Calculated properties

HSE06-D3(BJ) on r²SCAN+rVV10 geometries run on one NH3 molecule on free-standing monolayer h-BN with a 16-atom hole (four rings, fused as in pyrene) whose 10 rim atoms each carry one H, the relaxed defect's two sides differ, and one is called the upper (remark: r2SCAN+rVV10 missed its lab check on the few such cases measured) finished: adsorption energy (in its physisorption well on the way out below, negative if bound) = -0.300 eV, adsorption energy (in its physisorption well on the upper side on the way in, negative if bound) = -0.280 eV